Calculated properties

Formula	Case	Method	Remark	Pt-H bond distance [Å]	Shortest Pt-Pt bond distance [Å]	Largest bonded Pt–Pt distance [Å]
Pt(111), with a quarter layer of O in fcc hollows (2×2)	surface Pt atom (bonded to H and 9 Pt; 1.1 Å below the adsorbate-free surface's top heavy atom) beside reacted pyridine (split into C5H4N (on O and Pt) and H (on Pt)), coverage 0.94 per nm²	r2SCAN+rVV10	other products may be lower	1.54	2.72	2.88